Simulation summary

Compound  Space group  Functional  Remark  B_0 [GPa]
Hg2Cd2S3Se  P3m1  PBEsol  -  58
Li2RuIn  F-43m, no. 216  SevenNet-l3i5 (machine-learned potential)  -  84
K2AgOBr  P4/mmm, no. 123  PBEsol  -  32
NiAg2  I4/mmm, no. 139  EAM (force field)  -  114
TiIrCuAl6  P4mm, no. 99  PBEsol  -  106
CaPdRuSi2  I-4m2, no. 119  MACE-MPA-0 (machine-learned potential)  -  108
Ba3Fe2PbO9  P-3m1, no. 164  PET-OMat-S (machine-learned potential)  not the ground state  105
Ga4AlP5  I-4, no. 82  PET-OMAD-S (machine-learned potential)  -  79